{"formula": "NaC9H7O7", "sg": "P-1", "case": "-1.5% uniaxial strain along [001], other dimensions held", "xc": "r2SCAN+D3(BJ)", "remark": "doubtful", "hole mass (harmonic mean over directions) [m_e]": 2.469}
{"formula": "BiS2", "sg": "C2/m", "case": "+1.6% uniaxial strain along [001]", "xc": "r2SCAN+rVV10", "hole mass (harmonic mean over directions) [m_e]": 0.319}
{"formula": "LiLa2FeO6", "sg": "R-3", "xc": "DFT-r2SCAN", "remark": "not the ground state; doubtful", "hole mass (harmonic mean over directions) [m_e]": 1.512}
{"formula": "Al4CO4", "sg": "Cmc2_1", "case": "+4.5% shear strain between [010] and [100]", "xc": "DFT (LDA)", "remark": "doubtful", "hole mass (harmonic mean over directions) [m_e]": 4.803}
{"formula": "GaBP2", "sg": "Aem2", "xc": "r2SCAN+rVV10", "remark": "doubtful: the gap is so narrow that the bands may be inverted", "hole mass (harmonic mean over directions) [m_e]": 0.432}
{"formula": "GaAlSb2", "sg": "Cm", "xc": "DFT-r2SCAN", "hole mass (harmonic mean over directions) [m_e]": 0.150}
{"formula": "Ta2O5", "sg": "C2/m", "case": "-1.5% biaxial strain in the (010) plane", "xc": "LAK", "hole mass (harmonic mean over directions) [m_e]": 1.317}
{"formula": "SrPtTeO6", "sg": "P312", "xc": "mBJ", "hole mass (harmonic mean over directions) [m_e]": 4.227}